{"formula": "gas-phase reaction CF3CH2OH⁺ → OCH2CF3⁺ (rearranged) + H", "case": "parent molecule: 2,2,2-trifluoroethanol", "xc": "ωB97M-V//ωB97X-D3(BJ)", "remark": "not checked against measurements", "dissociation energy at 0 K [eV]": 1.31}
{"formula": "the gas-phase dissociation AlCl(OSiH3)⁺ → AlCl⁺ + SiH3O", "xc": "ωB97M-V//ωB97X-D3(BJ)", "remark": "not checked against measurements", "dissociation energy at 0 K [eV]": 5.41}